First-principles data

compound; symmetry; system; method; static dielectric constant; experiment
chalcopyrite CuBS2; -; under biaxial strain of +1.5% in the (100) plane; r2SCAN; 9; -
ordered MgS0.8Te0.2; I-4m2; under biaxial strain of +1% in the (001) plane; SG4; 7; -
Sr4PbTeSe4; I4/m; -; PBEsol; 20; -
Ruddlesden-Popper Sr2TiO4; I4/mmm; +2.4% shear strain between [110] and [001]; PBEsol; 63; unstrained Sr2TiO4 (I4/mmm): static permittivity 50